Calculated properties

At the PBEsol+DMFT level, the (010) surface of Pt5Ni (Cmmm) (5.8 Å film) shows a largest lasting magnetic moment of any d shell in the paramagnetic regime of 0.564 μB, a largest instantaneous d-electron local moment of 1.058 μB and an effective mass enhancement of 1.437.

At the PBEsol+DMFT level, Al at the Ge position in Co2Ge (P4/nmm, No. 129) (on 1 of 8 sublattice sites) shows a largest lasting magnetic moment of any d shell in the paramagnetic regime of 0.490 μB and a largest instantaneous d-electron local moment of 1.466 μB.

According to PBEsol+DMFT, the (11-20) facet of Cr2MoVN4 (P-6m2, No. 187) (5.5 Å thick film) has a largest lasting magnetic moment of any d shell in the paramagnetic regime of 0.630 μB, a largest instantaneous d-electron local moment of 2.038 μB and an effective mass enhancement of 1.453.

At the PBEsol+DMFT level, the (10-10) facet of K2MnGeF6 (R-3, No. 148) (7.0 Å thick film) shows a largest lasting magnetic moment of any d shell in the paramagnetic regime of 4.899 μB and a largest instantaneous d-electron local moment of 4.909 μB.

At the PBEsol+DMFT level, BaMo2O6 (P-31m) shows a largest lasting magnetic moment of any d shell in the paramagnetic regime of 0.604 μB, a largest instantaneous d-electron local moment of 1.659 μB and an effective mass enhancement of 1.719.

According to PBEsol+DMFT, a neutral vacant S site (site 2 of 3) in Ti3InS6 (P-3m1, No. 164) (periodic cell with 30 atoms) (remark: doubtful: differences from other cells or methods may come from unequal k-meshes, smearings or other settings) has a largest lasting magnetic moment of any d shell in the paramagnetic regime of 0.297 μB and a largest instantaneous d-electron local moment of 1.521 μB.

According to PBEsol+DMFT, MnAgIn2Se4 (I-42m, No. 121) has a largest lasting magnetic moment of any d shell in the paramagnetic regime of 4.364 μB and a largest instantaneous d-electron local moment of 4.415 μB.

At the PBEsol+DMFT level, Y2Ni4GeAs3 (P-4m2, No. 115) shows a largest lasting magnetic moment of any d shell in the paramagnetic regime of 0.070 μB and a largest instantaneous d-electron local moment of 0.986 μB.

At the PBEsol+DMFT level, Co5Si3 (P63/mcm, No. 193) shows a largest lasting magnetic moment of any d shell in the paramagnetic regime of 0.375 μB and a largest instantaneous d-electron local moment of 1.407 μB.

According to PBEsol+DMFT, a neutral Ti vacancy (next to 12 Fe and 4 Ti) in Ti3Fe8Al (P3m1) (36-atom cell) has a largest lasting magnetic moment of any d shell in the paramagnetic regime of 0.997 μB and a largest instantaneous d-electron local moment of 2.034 μB.

At the PBEsol+DMFT level, IrRh2Ni5 (I4/mmm, No. 139) shows a largest lasting magnetic moment of any d shell in the paramagnetic regime of 0.370 μB, a largest instantaneous d-electron local moment of 1.249 μB and an effective mass enhancement of 1.724.

At the PBEsol+DMFT level, a neutral vacant Al site in Ti2Cu3Al (P63/mmc, No. 194) (periodic cell with 36 atoms) shows a largest lasting magnetic moment of any d shell in the paramagnetic regime of 0.763 μB and a largest instantaneous d-electron local moment of 1.785 μB.